First-principles data

[r²SCAN] Na2Ru(NO)(NO2)4(OH)·2H2O (C2/m): nearest neighbours (H–O) = 0.96 Å, nearest neighbours (N–O) = 1.14 Å, nearest neighbours (Ru–N) = 1.75 Å, nearest neighbours (Na–O) = 2.33 Å
[r²SCAN shifted to the HSE06 gap] Pb2HgO2F2 (C2/m): refractive index at long wavelengths = 2.06, electronic permittivity = 4.22, refractive index at 589 nm = 2.12, birefringence at long wavelengths = 0.149, birefringence at 589 nm = 0.168, Abbe number = 21
[r²SCAN] Zr2RhAl3 (R-3m): mean Bader charge (Zr) = 1.21 e, mean Bader charge (Rh) = -3.23 e, mean Bader charge (Al) = 0.27 e
[r²SCAN+rVV10] C17H16N2S3 (P-1): energy of formation = 0.0 eV per atom
[r²SCAN] MgZrNi2Bi2 (I-42d): elastic constant (C11) = 184 GPa, elastic constant (C12) = 57.1 GPa, elastic constant (C13) = 54.3 GPa, elastic constant (C33) = 181 GPa, elastic constant (C44) = 54.7 GPa, elastic constant (C66) = 50.6 GPa
[r²SCAN] Ag3Co(CN)6 (silver hexacyanocobaltate) (P-31m): field gradient Vzz (C) = -5.37 ×10²¹ V/m², field gradient's asymmetry (C) = 0.02, field gradient Vzz (N) = -4.21 ×10²¹ V/m², field gradient's asymmetry (N) = 0.03, quadrupole coupling size (N) = 2.08 MHz, highest NQR line (N) = 1.58 MHz
[HSE] CsLiSnS2 (C2/m): calculated band gap = 2.1 eV
[r²SCAN] Mg2Pd4Au3 (C2/m): electrons per atom (filled shells, Pd 4d) = 9.5, band centre from the Fermi level (filled shells, Pd 4d) = -2.47 eV, electrons per atom (filled shells, Au 5d) = 9.8, band centre from the Fermi level (filled shells, Au 5d) = -4.52 eV